Simulation summary

r2SCAN run on amorphous InGaZnO4 of low density (5.53 g/cm³), O atom (neighbours Ga at 1.83 Å (which has 4 O), Ga at 1.89 Å (4 O), In at 2.20 Å (6 O)), defect-free, quenched sample 5 (remark: not checked against measurements; a learned potential made the glass) finished: O 1s binding energy shift without final-state effects, relative to the O average in the defect-free film = 0.02 eV
r2SCAN run on a-In–Ga–Zn–O with cation ratio In:Ga:Zn = 2:1:1, O atom (bonded to 2 In, 1 Ga and 1 Zn; to 2 In and 1 Ga without the defect; 3.02 Å from the defect) at interstitial H (charge +1; as a hydroxyl; nearest metals Zn at 2.3 Å, Zn at 2.3 Å, In at 2.6 Å, Ga at 2.8 Å and In at 3.0 Å) (remark: not checked against measurements; a learned potential made the glass; without the cell's charged background, about 0.2 eV higher per unit of positive charge; with the core hole its sign may differ) finished: O 1s binding energy shift without final-state effects, relative to the O average in the defect-free film = 0.61 eV, initial-state O 1s core-level binding energy shift relative to the same atom in the defect-free structure = 0.45 eV
r2SCAN run on amorphous In-Ga-Zn oxide (In:Ga:Zn = 4:1:1), O atom (neighbours In at 2.10 Å (which has 5 O), In at 2.17 Å (6 O), In at 2.18 Å (4 O), In at 2.42 Å (6 O); 2.59 Å from the defect) at interstitial H (charge -1; as H on metal; nearest metals In at 1.9 Å, In at 2.0 Å, Ga at 2.8 Å, In at 3.0 Å and In at 3.1 Å) (remark: not checked against measurements; a learned potential made the glass; usually not the lowest form at this charge; without the cell's charged background, about 0.2 eV higher per unit of positive charge; with the core hole its sign may differ) finished: O 1s binding energy shift without final-state effects, relative to the O average in the defect-free film = -0.33 eV, initial-state O 1s core-level binding energy shift relative to the same atom in the defect-free structure = -0.46 eV
r2SCAN run on a-In–Ga–Zn–O with cation ratio In:Ga:Zn = 1:1:4, O atom (neighbours Ga at 1.85 Å (which has 4 O), Zn at 2.01 Å (4 O), Zn at 2.01 Å (5 O), Zn at 2.03 Å (4 O)), defect-free, quenched sample 4 (remark: not checked against measurements; a learned potential made the glass) finished: O 1s binding energy shift without final-state effects, relative to the O average in the defect-free film = 0.44 eV